First-principles data

1. C₁₄H₁₀O₂ (P1̄, No. 2): r2SCAN+rVV10 shifted to the HSE06 gap refractive index extrapolated to infinite wavelength 1.88, clamped-ion dielectric permittivity ε(∞) 3.54, 589 nm refractive index 1.97, zero-frequency electronic birefringence Δn(0) 0.579, optical anisotropy Δn (589 nm) 0.684, V-number 12
2. Sr2HgNpS5 (Cmc21): r2SCAN+rVV10 shifted to the HSE06 gap refractive index extrapolated to infinite wavelength 2.45, clamped-ion dielectric permittivity ε(∞) 5.99, 589 nm refractive index 2.64, zero-frequency electronic birefringence Δn(0) 0.068, optical anisotropy Δn (589 nm) 0.116, photon energy hν at the 1 per micron onset of direct absorption 2.36 eV
3. TlBa₃US₆ (R3̄c, No. 167): r2SCAN+rVV10 shifted to the HSE06 gap refractive index extrapolated to infinite wavelength 2.40, clamped-ion dielectric permittivity ε(∞) 5.74, 589 nm refractive index 2.59, zero-frequency electronic birefringence Δn(0) 0.066, optical anisotropy Δn (589 nm) 0.078, photon energy hν at the 1 per micron onset of direct absorption 2.56 eV
4. InGaI2 (R-3m): r2SCAN+rVV10 shifted to the HSE06 gap refractive index extrapolated to infinite wavelength 2.81, clamped-ion dielectric permittivity ε(∞) 7.87, 589 nm refractive index 3.31, zero-frequency electronic birefringence Δn(0) 0.028, optical anisotropy Δn (589 nm) 0.060, photon energy hν at the 1 per micron onset of direct absorption 1.71 eV
5. SrTm2O4 (Pnma): r2SCAN shifted to the HSE06 gap refractive index extrapolated to infinite wavelength 1.90, clamped-ion dielectric permittivity ε(∞) 3.60, 589 nm refractive index 1.93, zero-frequency electronic birefringence Δn(0) 0.033, optical anisotropy Δn (589 nm) 0.035, V-number 48
6. Sn₂VCl₆ (P2₁/c, No. 14): r2SCAN+U+rVV10 shifted to the HSE06 gap refractive index extrapolated to infinite wavelength 2.05, clamped-ion dielectric permittivity ε(∞) 4.20, 589 nm refractive index 2.13, zero-frequency electronic birefringence Δn(0) 0.030, optical anisotropy Δn (589 nm) 0.043, V-number 17
7. K₄AmO₄ (C2/m, No. 12): r2SCAN shifted to the HSE06 gap refractive index extrapolated to infinite wavelength 1.91, clamped-ion dielectric permittivity ε(∞) 3.63, 589 nm refractive index 1.89, zero-frequency electronic birefringence Δn(0) 0.216, optical anisotropy Δn (589 nm) 0.161, photon energy hν at the 1 per micron onset of direct absorption 1.47 eV
8. Sr₃Sc₂IrO₉ (P3̄m1, No. 164): r2SCAN shifted to the HSE06 gap refractive index extrapolated to infinite wavelength 2.38, clamped-ion dielectric permittivity ε(∞) 5.68, 589 nm refractive index 3.96, zero-frequency electronic birefringence Δn(0) 0.129, optical anisotropy Δn (589 nm) 1.823, photon energy hν at the 1 per micron onset of direct absorption 1.95 eV